With BEEF-vdW, we obtain for K2LaRuO6 (Fm-3m, #225) (remark: without LO-TO splitting) a highest zone-center phonon frequency of 736 cm⁻¹.